monoclinic V5O12 (space group C2, no. 5) (with the lattice vectors of Nb5O12) was studied in DFT (PBE), where its net moment equals 0.06 μB/atom.
tetragonal Pb2FeTaO6 (space group P4/mmm, no. 123) was studied in PBE+U (remark: not the ground state), where its net moment equals 0.50 μB/atom.